First-principles data

## interstitial H near the interfaces of the HfO2/SiO2 stack on Si(110), 2.7 Å into the amorphous SiO2 from interface 3, the second interface of SiO2 with HfO2, bonded to 1 O at charge +1, bonded to 1 Hf at charge -1
r2SCAN meta-GGA results
remark: one site in one model; one charge is only metastable; its depth differs with its charge; the same calculation in HSE06 missed its lab check
transition level above valence band of Si (+1/0): 1.85 eV
transition level above valence band of Si (0/-1): -0.35 eV

## near-interface hydrogen interstitial in SiO2/Si(001) model 2, 0.1 Å into the Si from interface 2, bonded to 2 Si at charge +1, bonded to 1 Si at charge -1
HISS results
remark: one site in one model; one charge is only metastable; the same calculation in HSE06 missed its lab check
transition level above valence band of Si (0/-1): 1.55 eV